formula  symmetry  functional  magnetisation with spins free to turn [T]  lead of the lowest order, collinear or not, over parallel spins [meV per magnetic atom]
MnNi2  I4_1/amd  r2SCAN  0.90  5
spinel zinc thiochromite  Fd-3m  r2SCAN  0.00  1
Cu2TcCl6  R-3  r2SCAN+rVV10  0.00  19